Calculated properties

Ti3HfCN3 (Pm-3m, no. 221), (100) slab by r2SCAN => surface energy γ 1.57 J m⁻²
γ-Nb4N3 (I4/mmm) by PBEsol => net magnetic moment μ 0.00 μB per atom
La4Ge7 (C2221, no. 20) by r2SCAN => shear modulus of elasticity 35 GPa, E-modulus 90 GPa
Zn5Ba2Ge3 (Ibam, no. 72) by r2SCAN+rVV10 => particle elongation (Gibbs–Wulff construction) 1.05, flatness of the Wulff polyhedron 1.001, Wulff area fraction of the main facet family 25 %, mean surface energy of the equilibrium morphology 0.95 J m⁻², formation energy of a 5-nanometer particle -0.270 eV atom⁻¹, Wulff shape sphericity Ψ 0.96
RhAs2 (P21/c), temperature: 300 by r2SCAN+rVV10 => κL along the highest-κ direction at 300 K (r2SCAN, BTE) 32.60 W m-1 K-1, isotropic average of the lattice thermal conductivity tensor at 300 K without isotopic disorder (phonon Boltzmann equation, r2SCAN meta-GGA) 30.35 W m-1 K-1, four-phonon scattering fraction for heat-carrying modes at 300 K from the Boltzmann transport equation with r2SCAN 4.4 %, Λ at κ_cum/κL = 0.5 (r2SCAN phonon BTE, 300 K) 86.7 nm, r2SCAN phonon thermal conductivity in the a direction at 300 K from Boltzmann transport theory 28.82 W m-1 K-1, lattice contribution to the thermal conductivity along b at 300 K (Boltzmann transport, r2SCAN meta-GGA) 32.60 W m-1 K-1
PtDy2Si3 (Fmmm, no. 69) by r2SCAN => shear modulus of elasticity 75 GPa, E-modulus 187 GPa
kononovite (NaMgSO4F) by r2SCAN+U, scaled to measurement => Mn²⁺ luminescence energy from r2SCAN+U 1.94 eV
Cd3ZnS4 (P-43m) by HSE06 => net magnetic moment μ 0.00 μB per atom
ErTl3Se3 (R-3, no. 148) by r2SCAN => heat of formation -1.06 eV atom⁻¹
Ti2Hf (P6/mmm, no. 191), (10-12) slab by r2SCAN => work function 3.65 eV
Bi2Sr2O2Te3 (C2/m, no. 12) by HSE06+D3 => volume 26.4 Å³ per atom
Cu2AgSbTe4 (I-42m, no. 121) by HSE06 => computed bandgap energy 0.00 eV
Hf3GaN (Cmcm) by r2SCAN => heat of formation -1.15 eV atom⁻¹
Sb2SiTe4 (R3m, no. 160) by r2SCAN+rVV10 => net magnetic moment μ 0.00 μB per atom
NbLi8O6 (P-1, no. 2) by r2SCAN => net magnetic moment μ 0.00 μB per atom
wurtzite zinc oxide, (10-10) slab by r2SCAN+U => surface energy γ 1.11 J m⁻²
Ca4LaBi3O (P-31m) by r2SCAN => heat of formation -1.48 eV atom⁻¹
RuMn4Ge3 (P-31m, no. 162) by r2SCAN => volume 14.5 Å³ per atom
CoFe7 (Im-3m, no. 229), oxygen interstitial defect by r2SCAN (remark: with a doubt in its output) => interstitial oxygen binding energy 1.15 eV
CuHgInTe3 (C2221) by HSE06+D3 => computed Eg^dir 0.81 eV, computed Eg^SOC 0.55 eV, density ρ 6.93 g/cm³, formation energy with respect to competing phases 2 meV/atom
PbCaK2O4 (P2/m, no. 10) by r2SCAN+rVV10 => compression modulus 82 GPa
PaCa2P3 (C2/m, no. 12) by r2SCAN => shear modulus of elasticity 44 GPa, E-modulus 109 GPa
CuNaTe (P4/nmm, no. 129) by r2SCANh => computed Eg^dir 1.82 eV, computed Eg^SOC 1.63 eV, density ρ 5.26 g/cm³, formation energy with respect to competing phases 13 meV/atom
PtSe (P42/mmc, no. 131) by r2SCAN => ε∞ (r2SCAN) 14.23